According to r2SCAN, tetragonal HfN5Zr4 (I4/m, no. 87) has an enthalpy of formation of -1.94 eV per atom.

According to r2SCAN, orthorhombic Au4BaCa2(1 1 2) (Immm, no. 71) (remark: on (112), next to Au, Ba and Ca) has a r2SCAN dissociative adsorption energy of H2 (adjacent fragments) of -0.12 eV.

At the r2SCAN level, tetragonal NTa2Zr(0 0 1) (P4/nmm, no. 129) shows a surface energy of 1.43 J/m^2.

At the r2SCAN+U level, triclinic Mo15O48SbY16(1 0 1) (P-1, no. 2) (remark: may be polar) shows a surface energy of 1.64 J/m^2.